DFT results

LAK on r2SCAN geometries predicts that an O atom (bonded to 2 Ga and 1 Zn; to 1 In, 2 Ga and 2 Zn without the defect; 2.70 Å from the defect) at an O vacancy (charge +2; the missing O was bonded to 2 In and 1 Ga; nearest metals Ga at 2.4 Å, In at 2.5 Å, In at 2.5 Å, Ga at 3.0 Å and Zn at 3.1 Å) in amorphous InGaZnO4 (remark: such values missed their lab check; a learned potential made the glass) has a ¹⁷O QCC (C_Q) of -3.19 MHz.